Simulation summary

| crystal | symmetry | system | theory | remark | result |
|---|---|---|---|---|---|
| silicon | - | S at a substitutional site adjacent to a Ni interstitial defect (S_Si–Ni_i), spin magnetic moments of 0 and 1 μB in charge states 0 and -1, respectively, metastable in charge state 0 | HSE06 | it has rearranged away from the named sites; such barriers missed their lab check, and real ones can be far lower | Marcus capture barrier (electron capture at charge 0) 0.19 eV; Marcus capture barrier (hole capture at charge -1) 0.88 eV |
| monoclinic hafnium oxide | P21/c, monoclinic | Re substituting for Hf (Re_Hf), total spin moment of 1 μB in the +2 charge state and 2 μB in the +1 charge state | HISS | the host also self-traps holes; such barriers missed their lab check, and real ones can be far lower | Marcus capture barrier (hole capture at charge +1) 0.25 eV |